Computed values

Formula; Case; Theory; Result
gaseous RuF5; name: ruthenium pentafluoride; ωB97X-D3(BJ); "Hirshfeld charge on the Ru atom 1.02 e; least positive Hirshfeld charge on one F atom -0.22 e; most positive Hirshfeld charge on one F atom -0.13 e; Hirshfeld spin population on the Ru atom 2.09; lowest Hirshfeld spin population on one F atom 0.14; highest Hirshfeld spin population on one F atom 0.19"
gaseous RuF(CO); name: carbonylfluororuthenium; ωB97X-D3(BJ); "Hirshfeld charge on the Ru atom 0.52 e; Hirshfeld charge on the F atom -0.41 e; Hirshfeld charge on the carbonyl ligand -0.10 e; Hirshfeld spin population on the Ru atom 2.92; Hirshfeld spin population on the F atom 0.05; Hirshfeld spin population on the carbonyl ligand 0.03"
gaseous RuF; name: ruthenium monofluoride; ωB97X-D3(BJ); "Hirshfeld charge on the Ru atom 0.38 e; Hirshfeld charge on the F atom -0.38 e; Hirshfeld spin population on the Ru atom 2.89; Hirshfeld spin population on the F atom 0.11"
gaseous Ru(CO)5; name: pentacarbonylruthenium; ωB97X-D3(BJ); "Hirshfeld charge on the Ru atom 0.19 e; least positive Hirshfeld charge on one carbonyl ligand -0.07 e; most positive Hirshfeld charge on one carbonyl ligand 0.01 e"